Calculations on a neutral Ni vacancy (V<sub>Ni</sub>) in Nb3 Ni2 (I4/mmm) (supercell size: 25 atoms, chemical potential limit: Nb-rich) with PBEsol yield an E<sub>form</sub> of 1.57 eV.

Calculations on a neutral Sc-on-Fe antisite in ScBiFe2O6 (Amm2) (30-atom cell, from the pure elements) with HSE06 (remark: not the ground state) yield an E<sub>form</sub> of -4.58 eV.

With rVV10, we obtain for a neutral Se vacancy (V<sub>Se</sub>) (next to 1 Mo and 2 Re) in Mo3 Re1 S4 Se4 (Pmm2) (24-atom supercell, referenced to the pure elements) an E<sub>form</sub> of 1.59 eV.

With OFR2, we obtain for a neutral Ga vacancy (V<sub>Ga</sub>) (site 3 of 3) in As5 Ga6 P1 (P-4m2) (24-atom supercell, referenced to the pure elements) an E<sub>form</sub> of 3.81 eV.

Calculations on a neutral Mg antisite on the Ca site (Mg<sub>Ca</sub>) in As1 Ca1 Mg2 Sb1 (P3m1) (45-atom supercell, referenced to the pure elements) with PBEsol yield an E<sub>form</sub> of 1.85 eV.

With optB88-vdW, we obtain for a neutral Pd vacancy (V<sub>Pd</sub>) in Fe3 Pd1 Ti4 (P4/mmm) (32-atom supercell, referenced to the pure elements) (remark: doubtful: it includes the strain energy of another functional's geometry) an E<sub>form</sub> of 1.53 eV.

With AM05, we obtain for a neutral Cu vacancy (V<sub>Cu</sub>) in Ag1 Cu2 Ni1 (P4/mmm) (32-atom supercell, referenced to the pure elements) (remark: doubtful: it includes the strain energy of another functional's geometry) an E<sub>form</sub> of 1.38 eV.

Calculations on a neutral Ti vacancy (V<sub>Ti</sub>) in Mn4 Ti1 W1 (F-43m) (24-atom supercell, referenced to the pure elements) with r²SCAN+SOC (remark: doubtful: it includes the strain energy of another functional's geometry) yield an E<sub>form</sub> of 3.80 eV.

Calculations on a neutral As vacancy in Y6As2PS3 (P-1) (36-atom cell, from the pure elements) with HSE06 (remark: doubtful: it includes the strain energy of another functional's geometry) yield an E<sub>form</sub> of 3.92 eV.

Calculations on a neutral Sc vacancy (V<sub>Sc</sub>) (next to 3 As and 3 Sb) in As3 Sb2 Sc6 Te1 (C2/m) (36-atom supercell, referenced to the pure elements) with PBEsol yield an E<sub>form</sub> of 3.92 eV.

Calculations on a neutral Y vacancy (V<sub>Y</sub>) (site 2 of 2) in La12 Sc1 Y3 (P4/mmm) (32-atom supercell, referenced to the pure elements) with PBEsol yield an E<sub>form</sub> of 1.46 eV.

With PBEsol, we obtain for a neutral Y vacancy (V<sub>Y</sub>) in Mg2 Pd4 Sn1 Y1 (R-3m) (32-atom supercell, referenced to the pure elements) an E<sub>form</sub> of 3.11 eV.

With PET-OMat-S (machine-learned potential), we obtain for a neutral Pt antisite on the Al site (Pt<sub>Al</sub>) in Al1 Cu3 Pt1 (R3m) (35-atom supercell, referenced to the pure elements) an E<sub>form</sub> of -1.43 eV.

With r²SCAN+SOC, we obtain for a neutral Sn-on-Au antisite (11-fold site) in Ca2Au3Sn2 (C2/m) (42-atom cell, from the pure elements) (remark: doubtful: it includes the strain energy of another functional's geometry) an E<sub>form</sub> of 1.06 eV.

Calculations on a neutral Pt interstitial (Pt<sub>i</sub>) in Ag1 Au1 In3 Pt1 Y3 (P3) (27-atom supercell, referenced to the pure elements) with PET-OMAD-S (machine-learned potential) yield an E<sub>form</sub> of 1.06 eV.

With PBEsol, we obtain for a neutral Ni vacancy (V<sub>Ni</sub>) (next to 8 Al, 4 Ni and 2 Ru) in Al3 Ni2 Ru3 Ti2 (P4mm) (40-atom supercell, referenced to the pure elements) an E<sub>form</sub> of 1.73 eV.

With rev-vdW-DF2, we obtain for a neutral Se antisite on the Mo site (Se<sub>Mo</sub>) (site 1 of 3) in Mo3 Nb1 S4 Se4 (Pmm2) (24-atom supercell, referenced to the pure elements) (remark: doubtful: it includes the strain energy of another functional's geometry) an E<sub>form</sub> of 5.35 eV.

With HSE06, we obtain for a neutral In antisite on the Zn site (In<sub>Zn</sub>) (site 2 of 2) in In1 Mg1 Rh4 Zn2 (P4/mmm) (32-atom supercell, referenced to the pure elements) (remark: doubtful: it includes the strain energy of another functional's geometry) an E<sub>form</sub> of -0.47 eV.

Calculations on a neutral As vacancy (V<sub>As</sub>) (site 3 of 4) in As4 Ga3 In3 Sb2 (Pm) (24-atom supercell, referenced to the pure elements) with MACE-MPA-0+D3(BJ) (machine-learned potential) yield an E<sub>form</sub> of 1.24 eV.

Calculations on a neutral Y vacancy (V<sub>Y</sub>) in a sheet of H1 Se2 Y1 (32-atom supercell, referenced to the pure elements) with PBEsol yield an E<sub>form</sub> of 7.27 eV.

Calculations on a neutral C interstitial in Ca2Ni4ZnP3 (P-4m2) (30-atom cell, from the pure elements) with PBEsol yield an E<sub>form</sub> of 2.27 eV.

Calculations on a neutral Ta antisite on the Cu site (Ta<sub>Cu</sub>) (site 2 of 2) in Cu2 K1 Se4 Ta1 (Pm) (32-atom supercell, referenced to the pure elements) with PBEsol (remark: doubtful: it relaxed to a cell whose proportions differ from the given one's by over 8%) yield an E<sub>form</sub> of 1.58 eV.

With r²SCAN, we obtain for a neutral Al antisite on the Zr site (Al<sub>Zr</sub>) in Al1 N1 Zr2 (R-3m) (52-atom supercell, referenced to the pure elements) an E<sub>form</sub> of 2.05 eV.

Calculations on a neutral P vacancy (3-fold site) in Al3BN2P2 (P3m1) (32-atom cell, from the pure elements) with PBEsol yield an E<sub>form</sub> of 4.09 eV.